Calculated properties

tetragonal strontium dioxide (SrO2) in I4/mmm, (001) facet / r²SCAN+rVV10 / electron affinity (semilocal DFT): 1.66 eV / semilocal ionisation potential IP = E_vac − E_V: 5.08 eV
tetragonal CrIn2SnAs4 in I-42m / HSE06+D3 (remark: the magnetic order is undecided) / highest magnetic moment on any atom: 3.45 μ_B / volume magnetization μ_0M: 0.22 T / energetic preference for ferromagnetism over the lowest-lying alternative ordering: 1 meV per magnetic atom